First-principles data

r²SCAN+rVV10 run on tetragonal Ag2 Cu1 Ni1 (P4/mmm) finished: density of states within about 0.2 eV of the Fermi level = 0.514 states/eV per atom, mean Fermi velocity = 5.672 10⁵ m/s
HSE06 run on rhombohedral Be1 Pb3 S3 Se1 (R3m) finished: density of states within about 0.2 eV of the Fermi level = 0.032 states/eV per atom
PBEsol run on rhombohedral Mo1 N3 W2 (R32) finished: density of states within about 0.2 eV of the Fermi level = 0.489 states/eV per atom, shear modulus (Hill average) = 179.7 GPa, Young's modulus (Hill average) = 468.5 GPa, elastic constant C11 = 670.9 GPa, elastic constant C12 = 199.5 GPa, elastic constant C13 = 273.7 GPa
HSE06 run on Ni2CuGa (P4/mmm) finished: density of states within about 0.2 eV of the Fermi level = 0.187 states/eV per atom, shear modulus (Hill average) = 79.49 GPa, Young's modulus (Hill average) = 206.8 GPa, elastic constant C11 = 266.6 GPa, elastic constant C12 = 96.96 GPa, elastic constant C13 = 150.8 GPa
LDA run on cubic Au1 Cd1 Sn1 (F-43m) finished: density of states within about 0.2 eV of the Fermi level = 0.298 states/eV per atom, mean Fermi velocity = 11.26 10⁵ m/s
r²SCAN+rVV10 run on tetragonal Cr4 Mg1 (I4/m) finished: density of states within about 0.2 eV of the Fermi level = 0.802 states/eV per atom
HSE06 run on tetragonal Ca2 P1 Si1 Sn2 (P4mm) finished: density of states within about 0.2 eV of the Fermi level = 0.319 states/eV per atom
r²SCAN run on hexagonal B4 Ta1 Y1 (P6/mmm), fixed YVB4 cell finished: density of states within about 0.2 eV of the Fermi level = 0.137 states/eV per atom, Drude plasma energy (mean over directions) = 4.806 eV, Drude plasma energy (in the basal plane) = 5.253 eV, Drude plasma energy (along c) = 3.755 eV, resistivity times mean free path, ρλ (mean over directions) = 18.01 10⁻¹⁶ Ω m², resistivity times mean free path, ρλ (in the basal plane) = 15.03 10⁻¹⁶ Ω m²
optB88-vdW run on rhombohedral Ag1 Ga1 Zn2 (R3m) finished: density of states within about 0.2 eV of the Fermi level = 0.280 states/eV per atom, mean Fermi velocity = 9.945 10⁵ m/s
HSE06 run on HfIr2Si2 (I4/mmm) finished: density of states within about 0.2 eV of the Fermi level = 0.260 states/eV per atom
HSE06 run on cubic Hf1 Pd1 Pt1 Zn1 (F-43m), fixed MgHfPtPd cell finished: density of states within about 0.2 eV of the Fermi level = 0.429 states/eV per atom, mean Fermi velocity = 7.153 10⁵ m/s
SCAN run on MgTa2Sn (P4/mmm) finished: density of states within about 0.2 eV of the Fermi level = 0.392 states/eV per atom, mean Fermi velocity = 4.772 10⁵ m/s
LDA run on tetragonal Cu1 Ti3 (I4/mmm) finished: density of states within about 0.2 eV of the Fermi level = 1.482 states/eV per atom, mean Fermi velocity = 1.822 10⁵ m/s
MS2 run on cubic Al1 La2 Mg1 (Fm-3m) finished: density of states within about 0.2 eV of the Fermi level = 0.788 states/eV per atom, mean Fermi velocity = 2.601 10⁵ m/s
PBEsol run on hexagonal Al3 Lu1 Pt2 (P6/mmm) finished: density of states within about 0.2 eV of the Fermi level = 0.395 states/eV per atom, shear modulus (Hill average) = 75.76 GPa, Young's modulus (Hill average) = 193.5 GPa, elastic constant C11 = 220.7 GPa, elastic constant C12 = 89.12 GPa, elastic constant C13 = 94.14 GPa
HSEsol run on CoCu2In (P4/mmm), on the lattice of PdCu2In finished: density of states within about 0.2 eV of the Fermi level = 0.256 states/eV per atom, spin polarisation near the Fermi level = -9.73 %, largest spin moment on one atom = 2.046 μB